Simulation summary

Compound & Symmetry & Method & Enthalpy of formation [eV/atom] \\
\hline
CsLaS2 & R-3m & r2SCAN meta-GGA & -2.2 \\